* gallium zinc oxide (amorphous, 5 Ga per 1 Zn), Ga atom (with a share of the trapped electrons; neighbours O at 1.90, 1.96 and 1.99 Å; nearest metal Zn at 2.60 Å; 1.54 Å from the defect) at an O vacancy (charge 0; the missing O was bonded to 1 Ga and 2 Zn; nearest metals Ga at 1.5 Å, Zn at 1.6 Å, Zn at 2.5 Å, Ga at 3.2 Å and Ga at 3.5 Å): DFT (r2SCAN) (remark: a learned potential made the glass) increase in s-electron count within the atomic sphere relative to the same atom without the defect 0.12